First-principles data

Sr2V2O5 (space group Ama2, no. 40) | a test of r2SCAN+U's magnetic order (no splitting calculated) (remark: not an altermagnet, but too close in energy to one to be ranked) | mean altermagnetic splitting in HSE06 0.000 eV
Cu4GeO6 (space group C222, no. 21) | a test of r2SCAN+U's magnetic order (no splitting calculated) (remark: not an altermagnet) | mean altermagnetic splitting in HSE06 0.000 eV
NdCu3Fe4O12 (space group Im-3, no. 204) | a test of r2SCAN+U's magnetic order (no splitting calculated) (remark: not an altermagnet) | mean altermagnetic splitting in HSE06 0.000 eV
CuMnTeO6 (space group Pna21) | HSE | mean altermagnetic splitting in HSE06 0.015 eV
CaCrO3 (space group Pnma) | a study of an altermagnet's splitting in HSE06 (with r2SCAN+U's k-mesh correction) (remark: from a coarse k-mesh) | mean altermagnetic splitting in HSE06 0.014 eV
FeVSiO5 (space group C2/c) | a test of r2SCAN+U's magnetic order (no splitting calculated) (remark: not an altermagnet, but too close in energy to one to be ranked) | mean altermagnetic splitting in HSE06 0.000 eV
MnNbO4 (space group I41md) | a test of r2SCAN+U's magnetic order (no splitting calculated) | mean altermagnetic splitting in HSE06 0.000 eV
TbFeO3 (space group Pnma) | HSE | mean altermagnetic splitting in HSE06 0.018 eV
SrTi11O20 (space group P-1, no. 2) | a test of r2SCAN+U's magnetic order (no splitting calculated) (remark: not an altermagnet) | mean altermagnetic splitting in HSE06 0.000 eV
NH4CrCl3 (space group Cc, no. 9) | a study of an altermagnet's splitting in HSE06 (with r2SCAN+rVV10's k-mesh correction) (remark: from a coarse k-mesh) | mean altermagnetic splitting in HSE06 0.112 eV
Mn2GeO5 (space group C2/c, no. 15) | a test of r2SCAN+U's magnetic order (no splitting calculated) (remark: not an altermagnet) | mean altermagnetic splitting in HSE06 0.000 eV
(NO2)Cu2F5 (space group C2/c, no. 15) | HSE | mean altermagnetic splitting in HSE06 0.071 eV
Ni5HfO4(BO3)2 (space group Pnma, no. 62) | a study of an altermagnet's splitting in HSE06 (with r2SCAN+U's k-mesh correction) (remark: from a coarse k-mesh) | mean altermagnetic splitting in HSE06 0.007 eV
BiFeMoSbO7 (space group Cc, no. 9) | HSE | mean altermagnetic splitting in HSE06 0.201 eV
Ba4Mn3O10 (space group Cmce, no. 64) | HSE | mean altermagnetic splitting in HSE06 0.009 eV
HfMoO4 (space group C2/m, no. 12) | a test of r2SCAN+U's magnetic order (no splitting calculated) (remark: not an altermagnet) | mean altermagnetic splitting in HSE06 0.000 eV